{"compound": "aqueous Si-O scission with HF₂⁻ as the etching species (Si(OH)₃-OSi(OH)₃ cluster for SiO₂)", "system": "3 added explicit waters, c(etchant) = 1 mol/L, along the associative path", "method": "ωB97M-V/C-PCM//B3LYP-D4", "remark": "this method missed its lab check", "Gibbs free energy change from the separated reactants to the product complex at 25 °C [kJ mol⁻¹]": -4.2}
{"compound": "aqueous cleavage of the B-O bond of B(OH)2-OSi(OH)3 (a cluster model of borosilicate glass) by HF with H3PO4", "system": "associative reaction path, 1 M etchant as a preformed complex, 3 added explicit waters", "method": "ωB97M-V/C-PCM//B3LYP-D4", "remark": "this method missed its lab check", "Gibbs free energy change from the separated reactants to the product complex at 25 °C [kJ mol⁻¹]": 28.7}
{"compound": "wet-chemical scission of the tin silicate model compound Si(OH)₃–OSn(OH)₃ at its Si–O linkage by F⁻ in aqueous medium", "system": "3 added explicit waters, c(etchant) = 1 mol/L, along the associative path", "method": "ωB97M-V/SMD//B3LYP-D4", "remark": "this method missed its lab check; includes the metal's uptake of water; the metal may hold too few waters; forms with a further bridge, which can be much lower, were left out", "Gibbs free energy change from the separated reactants to the product complex at 25 °C [kJ mol⁻¹]": -42.0}
{"compound": "aqueous cleavage of the Si-O bond of Si(OPO(OH)2)(OSiH3)2-OSiH3 (a cluster model of SiO2) by acid hydrolysis with H3O⁺", "system": "3 added explicit waters, c(etchant) = 1 mol/L, along the associative path", "method": "ωB97M-V/SMD//B3LYP-D4", "remark": "this method missed its lab check; probably too high, as the hydronium must stay beside the bond", "Gibbs free energy change from the separated reactants to the product complex at 25 °C [kJ mol⁻¹]": 31.0}
{"compound": "the aqueous cleavage of the Si-Si bond of SiH(SiH3)2-SiH3 (a cluster model of silicon) by water (helped by ethylenediamine)", "system": "3 further explicit waters, etchant at 1 mol/L, associative path", "method": "PBE0-D3(BJ)/SMD//B3LYP-D4", "remark": "this method missed its lab check", "Gibbs free energy change from the separated reactants to the product complex at 25 °C [kJ mol⁻¹]": -17.8}
{"compound": "the aqueous cleavage of the Si-Si bond of Si(OH)3-SiH3 (a cluster model of silicon) by OH⁻", "system": "2 further explicit waters, etchant at 1 mol/L, associative path", "method": "DLPNO-CCSD(T)/CBS//B3LYP-D4 plus ωB97M-V/SMD solvation", "remark": "this method missed its lab check", "Gibbs free energy change from the separated reactants to the product complex at 25 °C [kJ mol⁻¹]": -124.7}
{"compound": "cleavage of the Si–Sn bond by HF in water for the SiF₃-SnH₃ cluster model of SiGeSn", "system": "3 added explicit waters, c(etchant) = 1 mol/L, along the associative path", "method": "r2SCAN-D4/SMD//B3LYP-D4", "remark": "this method missed its lab check", "Gibbs free energy change from the separated reactants to the product complex at 25 °C [kJ mol⁻¹]": -85.7}
{"compound": "acid hydrolysis of the P-O bond in PH(O)(OCH₂CH₃)-OCH₂CH₃ by aqueous H₃O⁺", "system": "3 added explicit waters, c(etchant) = 1 mol/L, along the associative path", "method": "r2SCAN-D4/SMD//B3LYP-D4", "remark": "this method missed its lab check; a structure keeps a stray imaginary mode; probably too high, as the hydronium must stay beside the bond", "Gibbs free energy change from the separated reactants to the product complex at 25 °C [kJ mol⁻¹]": 9.5}